Q: What does DFT-HSE06 give for barium strontium cobalt oxide (BaSr₂Co₃O₆) (C2, #5)?
A: The ⟨d⟩ from the Co site to its 4 NNs is 1.974 angstrom.